Q: What does r2SCAN + transition-state theory with r2SCAN vibrations give for Al2Ca (space group Fd-3m) (0.2 at.% excess Al) (remark: this method missed its lab check on diffusion in compounds; a lower path may exist)?
A: The -d ln D/d(1/kBT) at 300 °C, D being the net-transport (not tracer) diffusivity of Ca is 1.24 eV, the lg D of Ca at 100 °C, mass-transport diffusivity rather than tracer diffusivity, D in cm² s⁻¹ is -21.0, the lg D of Ca at 300 °C, mass-transport diffusivity rather than tracer diffusivity, D in cm² s⁻¹ is -15.1, the lg D of Ca at 400 °C, mass-transport diffusivity rather than tracer diffusivity, D in cm² s⁻¹ is -13.5, the frequency factor D0 for net Ca transport (not the tracer value) is 6e-05 cm²/s and the Va of D_Ca (net-transport diffusivity, not tracer) is 1.34 atomic volumes.